Crystal & Space group & System & Method & Remark & Result \\
\hline
triclinic C10H14O4Pt & P-1 & at 4 GPa & r2SCAN+D3(BJ) & - & frequency of the lowest Γ-point optical mode (negative values denote imaginary frequencies) 58.15 cm^-1 \\
hexagonal Al3 Rh1 & P63/mmc & - & rSCAN & - & reflectance at 589 nm 44.16 %; refractive index at 589 nm 3.760; extinction coefficient k at 589 nm 2.068; refractive index at 193 nm 1.897; extinction coefficient k at 193 nm 2.840 \\
TaIr3Al2 & P4/mmm & at 20 GPa & TPSS & - & DOS within ~0.2 eV of E_F 0.247 states/eV per atom \\
rhombohedral Cr1 La2 Mg1 O6 & R-3 & - & mBEEF & - & volume 12 Å3/atom \\
trigonal Ag2 Ga1 In6 & P-3m1 & - & SOGGA & - & DOS within ~0.2 eV of E_F 0.386 states/eV per atom \\
monoclinic Ga3 In2 Sb5 & Cm & - & HSE06 & doubtful: two programs disagree under PBEsol & ρ 5.563 g/cc \\
MgInSnSb & P4mm & on the lattice of MgInSnBi & r2SCAN & doubtful & DOS within ~0.2 eV of E_F 0.340 states/eV per atom \\
tetragonal Ca2 S1 Sb2 Sr2 & I4/mmm & - & PET-OMAD-S (machine-learned potential) & - & frequency of the lowest Γ-point optical mode (negative values denote imaginary frequencies) 48.87 cm^-1 \\
SrGeBr6 & R-3m & - & r2SCANh & - & theoretical minimum direct band gap 1.597 eV \\
Mg2AgAlTe4 & I-42m & - & WC & - & theoretical minimum direct band gap 1.657 eV \\
tetragonal Pt3 Re1 Si4 Y2 & P-4m2 & - & r2SCAN & - & DOS within ~0.2 eV of E_F 0.331 states/eV per atom; Hill-averaged shear modulus G_H 71.71 GPa; isotropic Young's modulus in the Voigt–Reuss–Hill (VRH) scheme 189.2 GPa; c11 280.7 GPa; c12 112.1 GPa; c13 132.8 GPa \\
tetragonal As1 Pd1 Sb1 Sr1 Zn1 & P4/nmm & - & HSE06 & doubtful: it includes the strain energy of another functional's geometry & formation enthalpy -0.7 eV/atom \\
tetragonal Hf4 Se3 Ta4 Te1 & I4mm & - & rVV10 & - & bulk modulus B_0 60 GPa \\
trigonal Cd1 Ge1 O5 Sc2 & P3m1 & on the lattice of Sc2ZnGeO5 & r2SCAN+rVV10 & - & theoretical minimum direct band gap 2.434 eV \\
Cd3ZnS4 & R-3m & at 8 GPa & r2SCAN & - & theoretical minimum direct band gap 0.593 eV \\
trigonal barium zinc oxide (BaZnO2) & P3121 & - & DSH & - & theoretical minimum direct band gap 5.163 eV \\
monoclinic Ag2 Au3 In1 & C2 & - & PBEsol & - & formation enthalpy -0.1 eV/atom \\
tetragonal Be1 Hg4 Te5 & I-4 & +2.4% biaxial strain in the (001) plane & r2SCAN & - & volume 33 Å3/atom \\
tetragonal C5 Cu1 Fe1 N6 O1 & I4mm & - & MS1 & - & highest spin magnetic moment among all atomic sites 0.744 μB \\
Li2AgAsI6 & R-3 & at 2 GPa & PBEsol+D3 & - & theoretical E_g 1.8 eV \\
Au3Cu & P63/mmc & - & r2SCAN & - & bulk modulus B_0 153 GPa \\
orthorhombic C2H2N2O & Pnma & - & G0W0+BSE & - & electron–hole binding energy of the lowest direct excitonic state 3.455 eV; E_opt (first bright exciton) 6.306 eV; refractive index at λ = 589 nm from the Bethe–Salpeter equation 1.564 \\
InGaS2 & P3m1 & - & MACE-MPA-0+D3(BJ) (machine-learned potential) & - & c44 10.22 GPa; ν_H 0.231 \\
rhombohedral Al2 Ca1 O6 Zr1 & R32 & - & HSE06 & - & theoretical minimum direct band gap 5.341 eV; orientationally averaged effective hole mass (harmonic average) 0.960 m_e \\